With RPBE//rev-vdW-DF2, we obtain for the dissociation of Ir(acac)3* into Ir(acac)2* and acac* on Ir(211) with 5.5 preadsorbed H atoms per nm² (1.82 nm² cell, acac: acetylacetonate) (remark: any barrier to entering the layer is left out; DFT didn't follow the whole path) an E_TS relative to the gas-phase reactant of 2.64 eV.
With rev-vdW-DF2, we obtain for the reaction HCOOH* → CHOH* + O* on Mo(321) precovered with 7.2 Cl per nm² (1.11 nm² cell) (remark: this method missed its lab check on clean surfaces' barriers; the layer rearranges into a higher form than its reference, and a lower one may exist; any barrier to entering the layer is left out) an E_TS relative to the gas-phase reactant of -0.73 eV.
With RPBE//rev-vdW-DF2, we obtain for the elementary step NH3* ⟶ NH2* + H* on a Ru(10-15) surface precovered with 2,4-dimethylpentadienyl (C7H11) at 1.2 nm⁻² (1.69 nm² cell, dmpd: 2,4-dimethylpentadienyl) (remark: any barrier to entering the layer is left out) an E_TS relative to the gas-phase reactant of 0.40 eV.
Calculations on the reaction Ni(CH2CHCH2)2* → Ni(CH2CHCH2)* + CH2CHCH2* on Al/Ni-terminated NiAl(110) precovered with 5.3 C2H5 per nm² (A = 0.94 nm²) with RPBE//rev-vdW-DF2 (remark: the layer has a lower arrangement that the search missed; the layer rearranges into a higher form than its reference, and a lower one may exist) yield an E_TS relative to the gas-phase reactant of 3.60 eV.
Calculations on the reaction Rh(cod)(Cp)* → Rh(cyclo[CH2CH2CHCHCH2CHCHCH])(Cp)* + H* on Rh(211) precovered with 7.9 O per nm² (1.78 nm² cell, cod: 1,5-cyclooctadiene) with optB88-vdW//rev-vdW-DF2 (remark: the same calculation in rev-vdW-DF2 missed its lab check on clean surfaces' barriers; the barrier may be too high, as the path starts above the reactants' lowest state; the layer rearranges into a higher form than its reference, and a lower one may exist) yield an E_TS relative to the gas-phase reactant of -0.08 eV and a change in apparent activation energy relative to the clean surface, both measured from the gas phase of 2.47 eV.
Calculations on the RuCl2(CO)3* → RuCl(CO)3* + Cl* step on CsCl-type RuSi(110) with Ru/Si termination and a N(CH3)2 precoverage of 3.1 nm⁻² (A = 0.97 nm²) with optB88-vdW//rev-vdW-DF2 (remark: the same calculation in rev-vdW-DF2 missed its lab check on clean surfaces' barriers; the barrier may be too high, as the path starts above the reactants' lowest state; the surface itself rearranges) yield an E_TS relative to the gas-phase reactant of -2.11 eV and a change in apparent activation energy relative to the clean surface, both measured from the gas phase of 0.71 eV.
With r2SCAN+rVV10//rev-vdW-DF2, we obtain for MoO2Cl2* → MoOCl2* + O* on the Si-terminated tetragonal MoSi2(112) surface with 6.5 CH3/nm² preadsorbed (A = 1.24 nm²) (remark: the same calculation in rev-vdW-DF2 missed its lab check on clean surfaces' barriers; the layer has a lower arrangement that the search missed; the surface itself rearranges; the layer rearranges into a higher form than its reference, and a lower one may exist; may include a further rebuilding of the surface) an E_TS relative to the gas-phase reactant of -2.42 eV and a change in apparent activation energy relative to the clean surface, both measured from the gas phase of 0.66 eV.